First-principles data

1. Pt-Cu-In compound Pt2CuIn [P4/mmm]: LDA (VWN) density of states N(E) averaged over approximately EF ± 0.2 eV 0.268 states/eV per atom, average Fermi velocity 6.139 10⁵ m/s
2. Al-Cu compound AlCu [P3m1]: DFT (PBE) density of states N(E) averaged over approximately EF ± 0.2 eV 0.293 states/eV per atom, average Fermi velocity 7.702 10⁵ m/s, intraband plasma frequency ωp (isotropic average) 6.939 eV, basal-plane Drude plasma energy ħω_p 6.873 eV, Drude plasma frequency for light polarized along c 7.068 eV, mean ρ0 × λ over crystal directions 10.09 10⁻¹⁶ Ω m²
3. L12 ZrIr3, +3% biaxial strain in the (001) plane, other dimensions held: DFT (PBEsol) density of states N(E) averaged over approximately EF ± 0.2 eV 0.733 states/eV per atom, average Fermi velocity 4.921 10⁵ m/s, intraband plasma frequency ωp (isotropic average) 5.927 eV, basal-plane Drude plasma energy ħω_p 5.827 eV, Drude plasma frequency for light polarized along c 6.123 eV, mean ρ0 × λ over crystal directions 8.023 10⁻¹⁶ Ω m²
4. antifluorite Mg2Sn [Fm-3m], at 1 GPa: revPBE (remark: doubtful) density of states N(E) averaged over approximately EF ± 0.2 eV 0.070 states/eV per atom
5. titanium tantalum nitride TiTaN [P3m1]: DFT (PBEsol) density of states N(E) averaged over approximately EF ± 0.2 eV 0.268 states/eV per atom, average Fermi velocity 3.766 10⁵ m/s, G_VRH 131.0 GPa, Young's modulus (Voigt–Reuss–Hill average) 333.9 GPa, elastic stiffness c11 453.6 GPa, elastic stiffness c12 154.8 GPa
6. Ti [Fm-3m]: DFT (PBE) density of states N(E) averaged over approximately EF ± 0.2 eV 1.725 states/eV per atom, average Fermi velocity 3.364 10⁵ m/s
7. La-Cu compound LaCu2 [P6/mmm]: DFT (PBEsol) density of states N(E) averaged over approximately EF ± 0.2 eV 0.606 states/eV per atom, average Fermi velocity 5.452 10⁵ m/s, G_VRH 20.15 GPa, Young's modulus (Voigt–Reuss–Hill average) 55.54 GPa, elastic stiffness c11 118.4 GPa, elastic stiffness c12 86.81 GPa
8. Au-Cu-In compound Au2CuIn [P3m1]: DFT (r2SCAN) (remark: doubtful) density of states N(E) averaged over approximately EF ± 0.2 eV 0.248 states/eV per atom
9. barium nitride Ba2N [R-3m], -2.4% biaxial strain in the (0001) plane: revPBE density of states N(E) averaged over approximately EF ± 0.2 eV 0.631 states/eV per atom, average Fermi velocity 2.814 10⁵ m/s
10. hafnium niobium germanide HfNbGe2 [P4/mmm]: DFT (PBEsol) density of states N(E) averaged over approximately EF ± 0.2 eV 0.600 states/eV per atom, average Fermi velocity 4.031 10⁵ m/s, G_VRH 54.43 GPa, Young's modulus (Voigt–Reuss–Hill average) 144.4 GPa, elastic stiffness c11 209.6 GPa, elastic stiffness c12 165.3 GPa
11. hcp Zn, -1.2% biaxial strain in the (0001) plane: DFT (r2SCAN) (remark: doubtful: the average over energy may be far from the value at the Fermi level itself, and can even change the other way) density of states N(E) averaged over approximately EF ± 0.2 eV 0.196 states/eV per atom
12. tungsten molybdenum nitride WMoN2 [P-6m2], on the lattice of TiMoN2: DFT (r2SCAN) density of states N(E) averaged over approximately EF ± 0.2 eV 0.479 states/eV per atom, average Fermi velocity 6.606 10⁵ m/s, intraband plasma frequency ωp (isotropic average) 7.889 eV, basal-plane Drude plasma energy ħω_p 7.399 eV, Drude plasma frequency for light polarized along c 8.787 eV, mean ρ0 × λ over crystal directions 5.601 10⁻¹⁶ Ω m²